Computed values

Cs₄IrSO₃ [Cm] was studied in HSEsol, where its maximum spin magnetic moment on a single atom equals 0.452 μ_B. Tb₂O₂Te [I4/mmm] was studied in r2SCAN, where its maximum spin magnetic moment on a single atom equals 5.876 μ_B. An isolated sheet of NpSeO₅ was studied in r2SCAN, where its maximum spin magnetic moment on a single atom equals 1.128 μ_B. VBr₂I [Cmcm] was studied in r²SCAN+D3(BJ)-ATM, where its maximum spin magnetic moment on a single atom equals 1.953 μ_B. Within r2SCAN, Mn_{Si} in Si₂CN₄ [Aea2] (25% Mn doping) (remark: doubtful: two programs disagree under PBEsol) is found to have a maximum spin magnetic moment on a single atom of 2.858 μ_B. Within rMS-RPBEl, MgMn₂P₂O₈F₂ [P1̄] is found to have a maximum spin magnetic moment on a single atom of 3.700 μ_B. Within HSE06, a (110) slab of ScInMnSe₃ [Cmcm] (11.1 Å thin film) (remark: not the ground state) is found to have a maximum spin magnetic moment on a single atom of 4.333 μ_B. A (010) slab of Ga₂V₂O₇ [C2/m] (4.3 Å thin film) was studied in HSE06, where its maximum spin magnetic moment on a single atom equals 0.869 μ_B. Measurements on Fe3Ga (Fm-3m) find an ordered moment of 2.18 μB (for Fe, 298 K, site D). Within PBEsol, D03 Fe₃Ga is found to have a maximum spin magnetic moment on a single atom of 2.411 μ_B. Co_{Mn} (site 4 of 4) in HfTa₃Mn₈ [P3m1] (4.17% Co doping) was studied in r2SCAN (remark: doubtful), where its maximum spin magnetic moment on a single atom equals 2.758 μ_B. Within HSE06, a (100) slab of Co₅Pt₄ [I4/mmm] (7.8 Å thin film) is found to have a maximum spin magnetic moment on a single atom of 2.362 μ_B. Within LDA, a (100) slab of TlCuBiCl₆ [C2] (13.8 Å thin film) is found to have a maximum spin magnetic moment on a single atom of 0.456 μ_B. A (0001) slab of NpCl₃ [P6₃/m] (10.5 Å thin film) was studied in HSE06, where its maximum spin magnetic moment on a single atom equals 3.958 μ_B. V_{Nb} (q = 0) (site 2 of 2) in YLuNb₂O₈ [P2] (24-atom host supercell) was studied in r2SCAN (remark: doubtful), where its maximum spin magnetic moment on a single atom equals 0.964 μ_B. WV₃Se₈ [Cm] was studied in HSE06+D3(BJ), where its maximum spin magnetic moment on a single atom equals 1.401 μ_B. Within LDA+U, V_{O} (q = 0) (next to 1 U) in a sheet of UB₂O₆ (27-atom host supercell) is found to have a maximum spin magnetic moment on a single atom of 1.377 μ_B. A (110) slab of Cs₂TlRuF₆ [Fm3̄m] (13.0 Å thin film) was studied in r²SCAN+D3(BJ)-ATM, where its maximum spin magnetic moment on a single atom equals 0.725 μ_B. Within HSE06, AlB2-type PuB₂ (remark: not the ground state) is found to have a maximum spin magnetic moment on a single atom of 4.724 μ_B. A (010) slab of K₂VCl₃F [Immm] (9.8 Å thin film) was studied in PBEsol (remark: not the ground state), where its maximum spin magnetic moment on a single atom equals 2.306 μ_B. Within HISS, CsScMnBr₆ [P312] is found to have a maximum spin magnetic moment on a single atom of 4.705 μ_B. Within HSE06, Cs₂NaCrF₆ [Fm3̄m] is found to have a maximum spin magnetic moment on a single atom of 2.596 μ_B. Within HSE06, S_{I} in ordered CsBr₀.₆I₀.₄ [C2/m] (substitution level 1/6) (remark: doubtful) is found to have a maximum spin magnetic moment on a single atom of 0.924 μ_B. Within BEEF-vdW, the (11-20) surface of Tl2MnSnCl6 [R-3] (14.8 Å film) (remark: not the ground state) is found to have a maximum spin magnetic moment on a single atom of 4.442 μ_B. In experiments on Cs3CoCl5 (I4/mcm), the ordered moment is 3.2 μB (tetragonal, for Co, neutron diffraction). Within BEEF-vdW, Cs₃CoCl₅ [I4/mcm] is found to have a maximum spin magnetic moment on a single atom of 2.446 μ_B. GdSeO₃Cl [Pnma] was studied in HISS, where its maximum spin magnetic moment on a single atom equals 6.918 μ_B. Co2Ge3O8 [C2/m] was studied in r2SCAN, where its maximum spin magnetic moment on a single atom equals 2.591 μ_B. Within PBEsol, Ti substituting for Ag in orthorhombic AgCNS [Pnnm] (1 in 8) is found to have a maximum spin magnetic moment on a single atom of 1.121 μ_B. Cs₂K₂OsO₄ [C2/m] was studied in SCAN+rVV10, where its maximum spin magnetic moment on a single atom equals 1.303 μ_B. Within LDA, a (010) slab of Cs₄RuO₄ [C2/m] (9.9 Å thin film) is found to have a maximum spin magnetic moment on a single atom of 1.294 μ_B. The (11-20) surface of KGeVCl6 [P312] (6.5 Å film) was studied in LDA, where its maximum spin magnetic moment on a single atom equals 1.741 μ_B. CeRuAsO [P4/nmm] was studied in HISS, where its maximum spin magnetic moment on a single atom equals 0.902 μ_B. Within CAM-B3LYP, Zrᵢ (q = 0) in ZrVAt₆ [P3̄1m] (24-atom host supercell) is found to have a maximum spin magnetic moment on a single atom of 2.628 μ_B.